First-principles data

1. tetragonal HfZrCN (space group P4/mmm), external pressure of 1.5 GPa: PET-MAD-S 1.6 (machine-learned potential) (remark: without LO-TO splitting) highest zone-center phonon 503 cm-1
2. ScGaAl6N8 (space group C2/m), -1.5% biaxial strain in the (100) plane: PET-OMat-S (machine-learned potential) energy relative to the unstrained cell 5.263 meV/atom, mean in-plane stress, positive in tension -6.548 GPa
3. frohbergite (FeTe2), uniaxial strain ∥ [010]: -2%: PET-OMat-S (machine-learned potential) lowest optical phonon at the zone centre (negative if imaginary) 98.65 cm⁻¹
4. orthorhombic W2Mo (space group Fmmm): PBEsol (remark: without LO-TO splitting) highest zone-center phonon 232 cm-1
5. In2Ga2As3Sb (space group Pm): PBEsol volume 27 Å³/atom
6. orthorhombic Pb3HfTi2O9 (space group Cmmm): AM05 electron effective mass 0.72 m_e
7. MoCoCdAl9 (space group P-6m2): PET-OMat-S (machine-learned potential) elastic constant C44 18.52 GPa, Poisson's ratio (Hill average) 0.370, longitudinal speed of sound in a polycrystal 4.585 km/s, transverse speed of sound in a polycrystal 2.086 km/s, elastic Debye temperature 273.6 K
8. monoclinic W3NbSi8 (space group P2/m): MS2 density of states within about 0.4 eV of the Fermi level 0.225 states/eV per atom